DFT results

Calculations on a rocksalt-structured SrO/BaO superlattice with (111) interfaces (alternating layers 3 and 1 cation planes thick, mechanically free) with r²SCAN+rVV10 (remark: not checked against measurements) yield an energy of mixing from 0.75 NaCl-type SrO + 0.25 NaCl-type BaO of 33.1 meV per formula unit.